Calculated properties

At the r2SCAN meta-GGA level, a neutral P-on-Bi antisite in La2Sc2Bi2P [I4/mmm] (35-atom cell) shows a near-Fermi-level density of states (DOS, window half-width ≈ 0.4 eV) of 0.838 states/eV per atom. According to HSE12s, Cd substituting for Al in HfGaAl2 [I4/mmm] (1 in 18) has a near-Fermi-level density of states (DOS, window half-width ≈ 0.4 eV) of 0.273 states/eV per atom. According to r2SCAN+SOC, V5GaGe2 [C2/c] has a near-Fermi-level density of states (DOS, window half-width ≈ 0.4 eV) of 0.767 states/eV per atom. At the DFT-LDA level, a neutral platinum monovacancy (V_Pt) in Y5Co2Pt [Fmmm] (supercell size: 32 atoms) shows a near-Fermi-level density of states (DOS, window half-width ≈ 0.4 eV) of 1.061 states/eV per atom. According to HSE06 hybrid DFT, ScPt6In [P4/mmm] has a near-Fermi-level density of states (DOS, window half-width ≈ 0.4 eV) of 0.470 states/eV per atom. According to DFT (PBEsol), aluminum incorporated on the germanium sublattice (Al_Ge) (4-fold site) in Y2Co4GaGe3 [C222] (substitution level 1/9) has a near-Fermi-level density of states (DOS, window half-width ≈ 0.4 eV) of 0.780 states/eV per atom. According to DFT (PBEsol), gadolinium incorporated on the molybdenum sublattice (Gd_Mo) in molybdenum diphosphide [Cmc2_1] (substitution level 1/12) has a near-Fermi-level density of states (DOS, window half-width ≈ 0.4 eV) of 0.251 states/eV per atom, a near-EF spin polarization of -1.98 %, a total spin magnetic moment of the cell of 7.082 Bohr magnetons and a highest spin magnetic moment among all atomic sites of 6.852 Bohr magnetons. According to r2SCAN+SOC, Y8Si3Te4Se [R-3m] has a near-Fermi-level density of states (DOS, window half-width ≈ 0.4 eV) of 0.275 states/eV per atom. According to r2SCAN meta-GGA, a neutral tin-on-molybdenum antisite defect (Sn_Mo) in MoSn5 [I4/mcm] (supercell size: 24 atoms) has a near-Fermi-level density of states (DOS, window half-width ≈ 0.4 eV) of 0.417 states/eV per atom. According to DFT-LDA, platinum incorporated on the titanium sublattice (Pt_Ti) in L12 TiIr3 [Pm-3m] (substitution level 1/8) has a near-Fermi-level density of states (DOS, window half-width ≈ 0.4 eV) of 0.765 states/eV per atom. According to GAM, CaPtSn [P31m] has a near-Fermi-level density of states (DOS, window half-width ≈ 0.4 eV) of 0.483 states/eV per atom. At the r2SCAN meta-GGA level, Sc4CuAg5 [Cmmm] shows a near-Fermi-level density of states (DOS, window half-width ≈ 0.4 eV) of 0.633 states/eV per atom and a mixing energy relative to Sc2Ag3 and Sc2Cu3 in the I4/mmm structure of 13.62 meV atom⁻¹. According to MS2, ordered In0.5Al0.5S [C2/m] has a near-Fermi-level density of states (DOS, window half-width ≈ 0.4 eV) of 0.060 states/eV per atom. According to r2SCAN meta-GGA, Nb3Ni2 [I4/mmm] has a near-Fermi-level density of states (DOS, window half-width ≈ 0.4 eV) of 0.926 states/eV per atom. According to TM, rock-salt cadmium(II) oxide has a near-Fermi-level density of states (DOS, window half-width ≈ 0.4 eV) of 0.289 states/eV per atom. At the HSE03 level, Pt2Cu5 [C2/c] shows a near-Fermi-level density of states (DOS, window half-width ≈ 0.4 eV) of 0.263 states/eV per atom. At the r2SCAN meta-GGA level, Ti3VN4 [Cmmm] shows a near-Fermi-level density of states (DOS, window half-width ≈ 0.4 eV) of 0.479 states/eV per atom. At the r2SCAN meta-GGA level, chlorine incorporated on the sulfur sublattice (Cl_S) (site 1 of 4) in Hf3Zr2S8Te2 [P-3m1] (substitution level 1/32) shows a near-Fermi-level density of states (DOS, window half-width ≈ 0.4 eV) of 0.229 states/eV per atom. At the r2SCAN meta-GGA level, a neutral Ca vacancy (site 1 of 3) in SrCa3Au4 [P4/mmm] (32-atom cell) shows a near-Fermi-level density of states (DOS, window half-width ≈ 0.4 eV) of 0.595 states/eV per atom. According to WC, cobalt(II) chromate [Cmcm] has a near-Fermi-level density of states (DOS, window half-width ≈ 0.4 eV) of 0.493 states/eV per atom, a near-EF spin polarization of 26.63 % and a highest spin magnetic moment among all atomic sites of 0.373 Bohr magnetons. At the DFT (PBEsol) level, Co4NiSi5 [P4/m] shows a near-Fermi-level density of states (DOS, window half-width ≈ 0.4 eV) of 0.571 states/eV per atom, a near-EF spin polarization of -3.46 % and a highest spin magnetic moment among all atomic sites of 0.140 Bohr magnetons. According to r2SCAN+rVV10, Si substituting for Se (site 2 of 4) in 4Hc-TaSe2 [P63mc] (3.12% Si) (remark: doubtful: the cells may differ in a second way, such as a distortion that only some of them made, so their differences needn't come from the stated change) has a near-Fermi-level density of states (DOS, window half-width ≈ 0.4 eV) of 0.555 states/eV per atom. At the HSE06 hybrid DFT level, a neutral N interstitial in VW3CN3 [P3m1] (32-atom cell) shows a near-Fermi-level density of states (DOS, window half-width ≈ 0.4 eV) of 0.234 states/eV per atom. At the DFT (PBEsol) level, Mo4CrW3Mn4Al4 [P-43m] (remark: not the ground state) shows a near-Fermi-level density of states (DOS, window half-width ≈ 0.4 eV) of 0.906 states/eV per atom, a near-EF spin polarization of -22.31 %, a highest spin magnetic moment among all atomic sites of 1.978 Bohr magnetons, a mixing energy relative to MoCrMnAl and MoWMnAl in the F-43m structure of 6.775 meV atom⁻¹, a GH of 79.28 GPa and an E_VRH of 210.2 GPa. At the HSE06 hybrid DFT level, Li substituting for Al in theta-Al2Cu [I4/mcm] (25% Li) shows a near-Fermi-level density of states (DOS, window half-width ≈ 0.4 eV) of 0.247 states/eV per atom. At the N12 level, Ba2AgZn3 [Fmmm] shows a near-Fermi-level density of states (DOS, window half-width ≈ 0.4 eV) of 0.734 states/eV per atom. At the optB88-vdW level, V3Mo5N8 [P2/m] shows a near-Fermi-level density of states (DOS, window half-width ≈ 0.4 eV) of 0.382 states/eV per atom. At the HSE06 hybrid DFT level, Br substituting for S in NiRh2S4 [I41/amd] (1 in 16) shows a near-Fermi-level density of states (DOS, window half-width ≈ 0.4 eV) of 0.430 states/eV per atom. At the SCAN level, Re substituting for Hf in AlB2-type HfB2 [P6/mmm] (1 in 8) shows a near-Fermi-level density of states (DOS, window half-width ≈ 0.4 eV) of 0.181 states/eV per atom. According to DFT-LDA, NpSi3 [P4/mmm] has a near-Fermi-level density of states (DOS, window half-width ≈ 0.4 eV) of 1.185 states/eV per atom and a highest spin magnetic moment among all atomic sites of 1.988 Bohr magnetons. At the r2SCAN meta-GGA level, a neutral Ag vacancy in AgCu5P [P4/mmm] (28-atom cell) shows a near-Fermi-level density of states (DOS, window half-width ≈ 0.4 eV) of 0.339 states/eV per atom. According to r2SCAN meta-GGA, Ge substituting for Sn (site 1 of 2) in MoReSn2S8 [P1] (1 in 6) has a near-Fermi-level density of states (DOS, window half-width ≈ 0.4 eV) of 0.274 states/eV per atom.